First-principles data

According to optB88-vdW, titanium monosilicide (#65) has a density of states within about 0.2 eV of the Fermi level of 0.588 states/eV per atom and a mean Fermi velocity of 4.303 10⁵ m/s. According to r2SCAN meta-GGA, ordered Sc₀.₈In₀.₂N (#166) (+3% biaxial strain in (0001), no Poisson relaxation) has a calculated smallest direct gap of 1.941 eV. According to DFT-LDA, ordered LiCl₀.₅I₀.₅ (#166) has a volume of 20.0 Å³/atom. At the DFT (PBEsol) level, Ni₂CoMn (#47) shows a formation energy of 0.00 eV/atom. At the PBE+D3(BJ) level, Cd2SbCl (R3m) (remark: without LO-TO splitting) shows a highest zone-center phonon frequency of 180 cm-1. At the DFT (PBEsol) level, MnNa₆Cl₈ (#225) (-3% axial strain in the [110] direction) shows a net magnetic moment of 0.33 μB/atom. At the SevenNet-0 (machine-learned potential) level, a sheet of WSSe (+2% in-plane biaxial strain) shows an energy relative to the unstrained cell of 10.78 meV/atom and a mean in-plane stress, positive in tension of 2.706 N/m. At the DFT (PBE) level, Sn₃Ag₅Ni₄ (#156) shows a density of states within about 0.4 eV of the Fermi level of 0.538 states/eV per atom.